S1 Te1 Y2 (space group R-3m) by r2SCAN meta-GGA => D(E) averaged from about 0.2 eV below to about 0.2 eV above EF 0.331 states/eV per atom, mean Fermi velocity ⟨vF⟩ 3.775 10⁵ m/s